amorphous TiO₂ with 4.1 OH per 100 Å² of surface, reaction O-H* + TiCl4 → O-TiCl3* + HCl at a full inhibitor layer of butanethiol (bound by BuSH + OH* → C4H9S* + H2O; 2.7 per nm²), 1.46 nm² slab cell, gas phase at 10 Pa
functional: transition-state theory on HSE06-D3(BJ)//r2SCAN+rVV10
remark: not checked against measurements; an unconfirmed saddle; one patch of a glass that a learned potential made; the separated products may be too high; with estimated vibrations
common logarithm of the net per-site reaction rate in s⁻¹ at 150 °C, competition from other reactions ignored: 1.9
common logarithm of the net per-site reaction rate in s⁻¹ at 250 °C, competition from other reactions ignored: 3.8
common logarithm of the net per-site reaction rate in s⁻¹ at 350 °C, competition from other reactions ignored: 4.2

hydroxylated monoclinic ZrO₂ (1̄11) surface with a bridging OH density of 4.5 nm⁻², reaction O-H* + Ru(EtCp)2 → O-Ru(EtCp)* + EtCpH (Ru(EtCp)2 = bis(ethylcyclopentadienyl)ruthenium) at a full inhibitor layer of butanethiol (bound by BuSH + OH* → C4H9S* + H2O; 3.0 per nm²), 1.33 nm² slab cell, gas phase at 10 Pa
functional: transition-state theory on ωB97M-V//r2SCAN+rVV10
remark: not checked against measurements; from a constrained structure, not a true saddle; other bonds change too; with estimated vibrations
common logarithm of the net per-site reaction rate in s⁻¹ at 150 °C, competition from other reactions ignored: -36.9
common logarithm of the net per-site reaction rate in s⁻¹ at 250 °C, competition from other reactions ignored: -30.2
common logarithm of the net per-site reaction rate in s⁻¹ at 350 °C, competition from other reactions ignored: -25.7

amorphous SiO₂ with 4.1 OH per 100 Å² of surface, reaction [C2H3O2]* + WCl5 → Cl* + [C2H3O2]WCl4 at a full inhibitor layer of acetic acid (bound by AcOH + OH* → C2H3O2* + H2O; 3.4 per nm²), 1.45 nm² slab cell, gas phase at 10 Pa
functional: transition-state theory on optB88-vdW//r2SCAN+rVV10
remark: not checked against measurements; an unconfirmed saddle; one patch of a glass that a learned potential made; the slab has a lower form; with estimated vibrations
common logarithm of the net per-site reaction rate in s⁻¹ at 250 °C, competition from other reactions ignored: -4.3
common logarithm of the net per-site reaction rate in s⁻¹ at 400 °C, competition from other reactions ignored: -3.4
common logarithm of the net per-site reaction rate in s⁻¹ at 550 °C, competition from other reactions ignored: -2.8

clean copper (111) surface, reaction RuO4 → RuO4* (between the inhibitors) at a full inhibitor layer of 1,2,4-triazole (bound by triazole → C2H2N3* + ½ H2; 5.4 per nm²), 1.48 nm² slab cell, gas phase at 10 Pa
functional: transition-state theory on rev-vdW-DF2//r2SCAN+rVV10
remark: not checked against measurements; a structure isn't fully relaxed; from a constrained structure, not a true saddle; the inhibitors move aside, over an unknown barrier; the top may be a constrained point on the way into the layer; with estimated vibrations
common logarithm of the net per-site reaction rate in s⁻¹ at 150 °C, competition from other reactions ignored: -1.3
common logarithm of the net per-site reaction rate in s⁻¹ at 250 °C, competition from other reactions ignored: -1.3
common logarithm of the net per-site reaction rate in s⁻¹ at 350 °C, competition from other reactions ignored: -2.8